Simulation summary

Within r2SCAN0, ScHf7O16 [Fm-3m] is found to have a net magnetization of 0.00 μB per atom.

Within DFT-r2SCAN, Ga<sub>3</sub>Cu<sub>5</sub>Sc<sub>2</sub> [Cmc2<sub>1</sub>] is found to have a net magnetization of 0.00 μB per atom.

Within DFT-r2SCAN, Hf<sub>3</sub>ScN<sub>4</sub> [Pm-3m] is found to have a net magnetization of 0.00 μB per atom.

Within r2SCAN+rVV10, Pb3Ti2O7 [Cmc21] is found to have a net magnetization of 0.00 μB per atom.

Within DFT-r2SCAN, AgBa<sub>2</sub>O<sub>3</sub> [Immm] is found to have a net magnetization of 0.00 μB per atom.

LiZn2AlSe4 [I-42m] was studied in DFT-r2SCAN, where its net magnetization equals 0.00 μB per atom.

Within DFT-r2SCAN, Ca<sub>2</sub>Sr<sub>2</sub>BaF<sub>10</sub> [I4/mmm] is found to have a net magnetization of 0.00 μB per atom.

Within DFT-r2SCAN, KDyTe2 [R-3m] (remark: 4f moments left out) is found to have a net magnetization of 0.00 μB per atom.

Al<sub>36</sub>CN<sub>36</sub> [Cm] was studied in DFT-r2SCAN (remark: the magnetic order is undecided), where its net magnetization equals 0.03 μB per atom.

Within r2SCAN+D4, AgBrF<sub>5</sub> [P-1] is found to have a net magnetization of 0.00 μB per atom.

Within DFT-r2SCAN, β-tin is found to have a net magnetization of 0.00 μB per atom.

Within r2SCAN+rVV10, GaInBr<sub>3</sub> [P2<sub>1</sub>/c] is found to have a net magnetization of 0.00 μB per atom.

HfSe3 [P21/m] was studied in r2SCAN+rVV10, where its net magnetization equals 0.00 μB per atom.

Ti<sub>4</sub>NiS<sub>8</sub> [C2/m] was studied in DFT-r2SCAN, where its net magnetization equals 0.00 μB per atom.

Within r2SCAN+rVV10, TaNb3Te8 [P-6m2] (remark: the magnetic order is undecided) is found to have a net magnetization of 0.13 μB per atom.

Within r2SCAN+rVV10, BaPbO3 [Pnma] is found to have a net magnetization of 0.00 μB per atom.